DFT results

NaSeO4 [#2]; HISS; Debye temperature from elastic constants: 301.9 K
CuGe2Bi3 [#44]; PBEsol; Debye temperature from elastic constants: 147.6 K
TaMoGe2Si2 [Amm2]; PBEsol; Debye temperature from elastic constants: 547.6 K
Zr4S7Te [R3m]; HSE06; Debye temperature from elastic constants: 297.8 K
SrPbSn2O6 [#146]; MACE-MPA-0 (machine-learned potential); Debye temperature from elastic constants: 317.2 K
Ni2AgAl3 [#65]; PBEsol; Debye temperature from elastic constants: 418.8 K
Al2NP [#25]; MACE-MPA-0 (machine-learned potential); Debye temperature from elastic constants: 601.8 K
Cr2MoRu [#166]; PBEsol; Debye temperature from elastic constants: 476.6 K
La5YSnSiC2 [#71]; PET-MAD-S 1.6 (machine-learned potential); Debye temperature from elastic constants: 303.8 K
PbSiGe2 [#12]; LDA; Debye temperature from elastic constants: 283.9 K
KLiHgSe2 [#119]; PBEsol; Debye temperature from elastic constants: 158.2 K
BaPbHf2O6 [#44]; r2SCAN; Debye temperature from elastic constants: 424.8 K
Na3Sr3AsSb2 [#189]; PBEsol; Debye temperature from elastic constants: 259.5 K
Al4N2PSb [#6]; PBEsol; Debye temperature from elastic constants: 467.8 K
MgCaO2 [Pmmn]; r2SCAN; Debye temperature from elastic constants: 754.7 K
CaLaPrZn [I4/mmm]; MACE-MPA-0 (machine-learned potential); Debye temperature from elastic constants: 179.9 K
SrZrRh2 [#123]; HSE06; Debye temperature from elastic constants: 279.6 K
ordered SrMg0.5Zn0.5 [#123]; PBEsol; Debye temperature from elastic constants: 213.6 K
Na4Br3F [#221]; PET-MAD-S 1.6 (machine-learned potential); Debye temperature from elastic constants: 248.4 K
YNi4Ge [Cmmm]; PBEsol; Debye temperature from elastic constants: 422.4 K
Zn2Hg2SeTe3 [Pmm2]; Stillinger-Weber (force field); Debye temperature from elastic constants: 173.1 K
Ni3Ag [#221]; PBEsol; Debye temperature from elastic constants: 413.3 K
MgAgZn2 [#119]; PBEsol; Debye temperature from elastic constants: 226.3 K
lithium zinc phosphate (LiZnPO4) [#82]; PBEsol; Debye temperature from elastic constants: 423.1 K
Na2LiP [#194]; PBEsol; Debye temperature from elastic constants: 437.4 K
MgPb3Ga4O10 [P1]; PBEsol; Debye temperature from elastic constants: 287.1 K
ordered AgAlS0.5Se1.5 [#5]; LDA; Debye temperature from elastic constants: 237.5 K
YHfTaO6 [P42nm]; PBEsol; Debye temperature from elastic constants: 479.4 K
CsMgAs [#129]; BEEF-vdW; Debye temperature from elastic constants: 190.4 K
LuNbS4 [#15]; SevenNet-l3i5+D3(BJ) (machine-learned potential); Debye temperature from elastic constants: 283.6 K
Pb3SiGe4 [#38]; HSE06; Debye temperature from elastic constants: 218.2 K
Ta2NbN3 [#8]; PBEsol; Debye temperature from elastic constants: 655.0 K